LC-ωPBE predicts that BiNbO₆Sn₂ (R3) has a computed Eg of 7.2 eV.
HSE06 hybrid DFT gives Ca2CuAgNiO2S2 (I-4m2) (remark: doubtful: the run may have ended in a false, metastable or unconverged electronic or spin state) a maximum local spin moment of 0.002 μ_B.
PET-OMat-S (machine-learned potential) gives Ag₂Au₅ (R-3m) a bulk modulus B of 119 GPa.
HSE06 hybrid DFT predicts that Co6Al5Si (Cmmm) has a net magnetic moment μ of 0.3 μ_B/atom.